Computed values

crystal, system, functional, remark, result
otherwise H-covered Si(001)-2×1, "band of the antisymmetric Si-H stretch of SiH3 bonded to Ge (2 modes per cell) at the reacting site after the step Si2H6(g) → SiH3* + SiH3* (at the two atoms of one dimer (bare Si and bare Ge)), 2.4 nm² cell", PBEsol, not checked against measurements; the product may have lower forms, IR intensity per cell with the field normal to the surface 8.9 km/mol
Nb on Re(0001) in pseudomorphic registry, 2 monolayers, r2SCAN+rVV10, -, "electronic work function (EWF) 5.12 eV; shortest adlayer–Re(substrate) interatomic distance, first adlayer 2.79 Å; average Bader charge of the first-layer atoms 0.32 e; size of the outermost atomic layer's Hirshfeld spin moment, per atom 0.00 μ_B; first moment of the top layer's d-projected DOS relative to EF 0.84 eV"
bare Ru(0001), "reaction RuCpEt(CO)2 → Ru(C5H5)Et(CO)* + CO* (RuCpEt(CO)2 = dicarbonyl(cyclopentadienyl)(ethyl)ruthenium) at a full inhibitor layer of butanethiol (bound by BuSH → C4H9S* + ½ H2; 5.7 per nm²), less one molecule per cell,, 1.57 nm² cell, gas at 10 Pa", transition-state theory on rev-vdW-DF2//r2SCAN+rVV10, "not checked against measurements; from a constrained structure, not a true saddle; the inhibitors move aside, over an unknown barrier; the top may be a constrained point on the way into the layer; with estimated vibrations", base-10 logarithm of the unimolecular rate constant from the adsorbed state in s⁻¹ at 250 °C -3.5
the reaction Al(CH2CHCH2)Cl* → Al(CH2CHCH2)* + Cl* on Al/Co-terminated CoAl(110), -, rev-vdW-DF2, this method missed its lab check, barrier height from the adsorbed reactant to the transition state 0.36 eV
low-density a-InGaZnO4 model with ρ = 5.24 g·cm⁻³, "Ga atom (bonded to 5 O; 2.58 Å from the defect) at interstitial H (charge +1; as a hydroxyl; nearest metals Ga at 2.5 Å, Ga at 2.6 Å, Zn at 2.6 Å, In at 2.7 Å and Ga at 2.9 Å)", HSE06 on r2SCAN geometries, "such values missed their lab check; a learned potential made the glass; the sign means little, as η is near 1", ⁷¹Ga NMR quadrupolar coupling parameter C_Q -11.1 MHz
single interstitial K atom in a-Si3N4, "q = +1, cell-to-cell mean", HSE06 on r2SCAN geometries, not checked against measurements; a learned potential made the glass; a saddle is unconfirmed; the guest binds to a flaw of the glass in some cells; a lower path may be missing, barrier for 10 Å migration out of its deepest site 5.41 eV
pristine Rh(111), "surface Rh atom (bonded to H and 9 Rh; level with the adsorbate-free surface's top heavy atom; one of 2 alike) beside reacted SiH(NMe2)3 (split into C6H18N3Si (on Rh) and H (on Rh)), surface coverage 1.01 nm⁻²", RPBE ΔSCF on r2SCAN+rVV10 geometries, "its lab check passed, but had no case like this; other products may be lower", "EB(Rh 3d5/2) (EF = 0, calibrated to one experimental line) 306.74 eV; Rh 3d5/2 core-level shift with respect to the substrate line -0.48 eV"
glassy Hf2Si2O5N2, "reaction Hf-N + H2O → Hf-OH + H-N of one molecule with one Hf-N bond, minimum from a search over such bonds", PBE0-D3(BJ) on r2SCAN+rVV10 geometries, the same calculation in r2SCAN+rVV10 missed its lab check on reaction energies; a learned potential made the glass; the search is unsure in glasses with a metal; the attacked bond doesn't fully break, ΔEr with respect to the isolated gas molecule and the empty glass host (exothermic if < 0) -1.62 eV
Cl2 on an a-SiO2 surface with an OH density of 4.1 nm⁻², "not dissociated, surface concentration 0.69E14 cm-2", r2SCAN+rVV10, "one small patch, and a learned potential made the glass; the surface is metastable, as it has a lower form", "Bader charge on the adsorbate (net, positive for electron loss) 0.00 e; vacuum energy level shift on adsorption 0.04 eV"
isolated neutral Cr–Pt atom pair, "lowest-energy electronic solution found, head-on encounter, energy as ECM", scalar-relativistic r2SCAN, not checked against measurements, turning-point distance for a collision energy of 300 eV 0.857 Å; turning-point distance for a collision energy of 1000 eV 0.643 Å; turning-point distance for a collision energy of 3000 eV 0.4632 Å
amorphous Al2O3 with 7.2 OH per nm², "WCl5 adsorbed on a full inhibitor layer of acetylacetone (enol) (bound by Hacac + OH* → C5H7O2* + H2O; 3.6 per nm²), less one molecule per cell,, 1.11 nm² cell, gas at 10 Pa", transition-state theory on rev-vdW-DF2//r2SCAN+rVV10, not checked against measurements; one patch of a glass that a learned potential made; the slab has a lower form; with estimated vibrations, "lg θeq for molecular adsorption at 400 °C, with no reactions considered -8.3"
Ir, "nitrogen at an interstitial site (N_i), in the most stable geometry along its diffusion pathway", PBEsol, this method missed its lab check, "elastic dipole P, with Pij = P δij (positive for expansion of the host) 24.7 eV"